First-principles data

Q: What does HSE06+SOC give for AgGaTeS (Cc)?
A: The Seebeck coefficient along the most conductive principal axis at 900 K without doping is -568 uV/K, the 900 K undoped thermopower along the axis of second-highest σ is -672 uV/K and the undoped Seebeck coefficient along the third-best conducting direction at 900 K is -682 uV/K.

Q: What does r2SCAN+SOC give for electron transport in SrYGa₃O₇ (Cmm2)?
A: The S (600 K, doping 1e+18 cm⁻³) is -465 uV/K, the S (600 K, doping 1e+19 cm⁻³) is -270 uV/K and the S (600 K, doping 1e+20 cm⁻³) is -104 uV/K.

Task: estimate the r2SCAN+rVV10 result for SnSiS₃ (P2₁/c).
Answer: Sn RMS displacement per axis at 298 K 0.145 Å, Si RMS displacement per axis at 298 K 0.108 Å and S RMS displacement per axis at 298 K 0.124 Å

Task: estimate the HSE06+SOC result for electron transport in AgAsSe₃F₆ (C2/m).
Answer: S (300 K, doping 1e+18 cm⁻³) -577 uV/K, S (300 K, doping 1e+19 cm⁻³) -380 uV/K, S (300 K, doping 1e+20 cm⁻³) -191 uV/K and S (300 K, doping 1e+21 cm⁻³) -57 uV/K